Calculated properties

Calculations on CsCl-type ruthenium aluminide ((111) in-plane biaxial strain of +1%, no out-of-plane cell relaxation) with DFT (PBEsol) yield a DOS near EF (about ±0.2 eV) of 0.812 states/eV per atom, a Fermi velocity averaged over the Fermi surface of 5.464 10⁵ m/s, an E_strain of 4.093 meV per atom and a ⟨σ∥⟩ (tension positive) of 5.031 GPa.